Task: estimate the DD-PBE0 on HSE06 geometries result for Fe_i in diamond cubic elemental silicon (charge 0, spin 1, about Td symmetry, nucleus: Si with 4 Si at 2.34 to 2.36 Å, 4.74 Å from the atom with the most spin, mean of 4 alike) (remark: the isotropic part lacks core polarization).
Answer: isotropic ²⁹Si hyperfine parameter A_iso 4.60 MHz and axial component b of the ²⁹Si hyperfine tensor (A∥ = a + 2b) -0.38 MHz